Calculated properties

Crystal, Space group, Method, Volume [Å3/atom]
Cs3K(TeO3)2, "P-3, trigonal", r2SCAN+rVV10, 23.4